Calculated properties

orthorhombic trinickel bis(arsenate) was studied in r²SCAN+U, where its shear modulus equals 76 GPa and its Young's modulus (Y) equals 196 GPa.